Computed values

Calculations on a free-standing (101) film of 6 cation layers cut from tetragonal (P42/nmc) ZrO2 (indexed on a 3.6 × 3.6 × 5.2 Å cell, with 2 H2O taken up on each face, doped with 1 Ti for Zr per 45 Å² cell, dopants in the outermost cation layer) with one-shot HSE06 on r²SCAN+rVV10 orbitals and geometries (remark: not checked against measurements) yield an energy to dissolve rutile TiO₂ in the host and precipitate monoclinic ZrO₂ of -0.171 eV per Ti.
With r²SCAN+rVV10, we obtain for a free-standing (111) film of 6 cation layers cut from monoclinic (P21/c) Hf0.5Zr0.5O2 (Hf and Zr in alternate planes, bare, doped with 1 Ti for Hf per 49 Å² cell, dopants in the outermost cation layer) (remark: not checked against measurements) an energy to dissolve rutile TiO₂ in the host and precipitate monoclinic HfO₂ of -0.038 eV per Ti and a dopant-induced shift in the vacuum-level step ΔE_vac (dopant side minus far side) of 0.25 eV.